Simulation summary

- HfTiGe2O8 in Pm, N substituting for O (site 7 of 8), 1 in 32: DFT (r2SCAN) energy of substitution 4.52 eV
- SrYCuS3 in Cmcm, sulfur-site phosphorus (5-fold site), 1/18 substitution: PET-MAD-S 1.6+D3(BJ) (machine-learned potential) energy of substitution 2.67 eV
- Hf2TiS4Se2 in P-3m1, selenium-site arsenic, 1/8 substitution: DFT (LDA) (remark: doubtful: it includes the strain energy of another functional's geometry) energy of substitution 1.93 eV
- Zr3Ti2Sb3 in P6_3/mcm, titanium-site niobium, 1/8 substitution: r2SCAN+rVV10 energy of substitution 0.49 eV
- 4Hb-TaSe2, selenium-site oxygen (site 2 of 2), 1/24 substitution: rev-vdW-DF2 energy of substitution -2.07 eV
- AgNO3 in P2_12_12, silver-site lead, 1/8 substitution: AM05 (remark: doubtful: it includes the strain energy of another functional's geometry) energy of substitution -0.83 eV
- Ti2TaAlC2 in P-3m1, carbon-site silicon (next to 3 Ta and 3 Ti), 1/16 substitution: SOGGA11 energy of substitution 4.12 eV
- Ti4CuGaN2 in P-6m2, Co substituting for Cu, 1 in 4: DFT (r2SCAN) energy of substitution 0.29 eV
- antifluorite Li2O, oxygen-site arsenic, 1/16 substitution: DFT (LDA) (remark: doubtful: it includes the strain energy of another functional's geometry) energy of substitution 8.43 eV
- Ba3Sr3AgZn2 in P31m, zinc-site gallium, 1/6 substitution: PET-OMat-S (machine-learned potential) (remark: doubtful: it relaxed to a cell whose proportions differ from the given one's by over 8%) energy of substitution -0.40 eV
- KGaSb4 in Pnma, gallium-site aluminum, 1/8 substitution: SOGGA (remark: doubtful: it includes the strain energy of another functional's geometry) energy of substitution 0.15 eV
- BaAgAuS2 in C2/m, gold-site cadmium, 1/6 substitution: r2SCAN+rVV10+SOC (remark: doubtful: it includes the strain energy of another functional's geometry) energy of substitution 0.60 eV